{"formula": "SrPdTe", "sg": "P-6m2", "case": "neutral Te vacancy (site 2 of 2), 36-atom cell, from the pure elements", "xc": "DFT (PBEsol)", "ΔEf [eV]": 3.44}
{"formula": "PdRh₄V₅", "sg": "#123", "xc": "LAK", "remark": "doubtful: it includes the strain energy of another functional's geometry", "formation energy from the elements [eV atom⁻¹]": -0.29}
{"formula": "monoclinic BiBa₂SbO₆(010)", "case": "9.0 Å film", "xc": "HISS", "calculated smallest direct gap [eV]": 2.028}
{"formula": "Al₂Cu₃Co", "sg": "#12", "xc": "DFT (PBEsol)", "near-Fermi-level density of states (DOS, window half-width ≈ 0.4 eV) [states/eV per atom]": 0.579, "spin polarization around the Fermi energy [%]": -41.02, "maximum atom-resolved spin moment [Bohr magnetons]": 1.634}
{"formula": "SnRhZr₆", "sg": "#200", "xc": "TM", "near-Fermi-level density of states (DOS, window half-width ≈ 0.4 eV) [states/eV per atom]": 1.167}
{"formula": "chalcopyrite silver aluminium selenide", "case": "Ti_Al center, 1 in 10", "xc": "HSE06 hybrid DFT", "calculated electronic gap between occupied and empty levels [eV]": 1.990, "total spin magnetic moment of the cell [Bohr magnetons]": 1, "maximum atom-resolved spin moment [Bohr magnetons]": 0.897}
{"formula": "Al₂NP(010)", "sg": "#8", "case": "8.7 Å film", "xc": "DFT-LDA", "EA [eV]": 4.25}
{"formula": "TlAsTe₂", "sg": "#160", "xc": "DFT (PBEsol)", "G_Hill [GPa]": 19.99, "E_Hill [GPa]": 51.24, "elastic constant C11 [GPa]": 64.41, "elastic constant C12 [GPa]": 25.18, "elastic constant C13 [GPa]": 27.93, "elastic constant C33 [GPa]": 61.28}
{"formula": "NiAs-type titanium(II) sulfide", "case": "Sb_Ti center, 1 in 18", "xc": "r2SCAN meta-GGA", "lattice parameter a [Å]": 3.291, "c-axis lattice parameter [Å]": 6.523, "doped-site bond distance d_avg, averaged over the 6 nearest neighbours [Å]": 2.741, "volume change per atom [%]": 3.162}
{"formula": "MgCdZnSe3", "sg": "Imm2", "case": "(010) surface, 6.2 Å film", "xc": "PBEsol+D3", "remark": "doubtful: it includes the strain energy of another functional's geometry", "surface energy γ [J/m^2]": 0.66}
{"formula": "LaIrSbO6", "sg": "P312", "case": "(11-20) surface, 10.6 Å film", "xc": "HSE06 hybrid DFT", "calculated energy gap [eV]": 0.36}
{"formula": "SnTiMg₂", "sg": "#123", "case": "Pb_Mg center, 1 in 16", "xc": "DFT (PBEsol)", "near-Fermi-level density of states (DOS, window half-width ≈ 0.4 eV) [states/eV per atom]": 0.710}
{"formula": "HgZn₃Ba₈As₂P₆", "sg": "#1", "xc": "SevenNet-0 (machine-learned potential)", "transverse sound velocity vt of the polycrystalline aggregate [km s⁻¹]": 1.680, "Debye temperature ΘD from the average sound velocity [K]": 176.3}
{"formula": "AlCo₂Ti₂(100)", "sg": "#127", "case": "13.5 Å film", "xc": "r2SCAN meta-GGA", "near-Fermi-level density of states (DOS, window half-width ≈ 0.2 eV) [states/eV per atom]": 0.592}
{"formula": "Hg₄Mg₂Se₃Te₃", "sg": "#1", "case": "neutral v_Mg center (next to 3 Se and 1 Te), 36-atom cell, from the pure elements", "xc": "r2SCAN meta-GGA", "ΔEf [eV]": 4.08}
{"formula": "ordered Sn₀.₁₂₅Ge₀.₈₇₅", "sg": "#6", "case": "P_Ge center (site 14 of 14), 3.57% P", "xc": "HSE06 hybrid DFT", "near-Fermi-level density of states (DOS, window half-width ≈ 0.4 eV) [states/eV per atom]": 0.119}